First-principles data

In$_2$ZnSiO$_6$ (P4/mmm); GGA-PBE; density of states within about 0.2 eV of the Fermi level: 0.129 states/eV per atom
alpha-iron, ε_[001] = -1.2%, uniaxial; GGA-PBEsol; density of states within about 0.2 eV of the Fermi level: 0.951 states/eV per atom; mean Fermi velocity: 4.176 10⁵ m/s; spin polarisation near the Fermi level: 44.20 %; largest spin moment on one atom: 2.081 μB; energy relative to the unstrained cell: 1.293 meV/atom; uniaxial stress, positive in tension: -2.911 GPa; vs observed: unstrained Fe (bcc, Im-3m): ordered moment 2.22 μB (for Fe, polarised neutron diffraction)
NaTi2CAs (P4mm), -3.6% uniaxial strain along [100]; RPBE (remark: doubtful); density of states within about 0.2 eV of the Fermi level: 0.510 states/eV per atom
BaFe2P2 (I4/mmm); GGA-PBEsol; density of states within about 0.2 eV of the Fermi level: 0.499 states/eV per atom; Drude plasma energy (mean over directions): 3.007 eV; Drude plasma energy (in the basal plane): 3.256 eV; Drude plasma energy (along c): 2.433 eV; resistivity times mean free path, ρλ (mean over directions): 19.61 10⁻¹⁶ Ω m²; resistivity times mean free path, ρλ (in the basal plane): 17.13 10⁻¹⁶ Ω m²
Sn$_8$AuNi (C222); GGA-PBE; density of states within about 0.2 eV of the Fermi level: 0.382 states/eV per atom
Fe2PtNi (P2/m); DFT-LDA; density of states within about 0.2 eV of the Fermi level: 0.907 states/eV per atom; mean Fermi velocity: 3.124 10⁵ m/s; spin polarisation near the Fermi level: -28.89 %; largest spin moment on one atom: 2.645 μB
VTaO4 (Cmmm); GGA-PBE; density of states within about 0.2 eV of the Fermi level: 0.517 states/eV per atom; spin polarisation near the Fermi level: 94.64 %; largest spin moment on one atom: 1.755 μB
FeSe, sheet, +1.5% biaxial strain in its plane; GGA-PBE (remark: doubtful); density of states within about 0.2 eV of the Fermi level: 0.664 states/eV per atom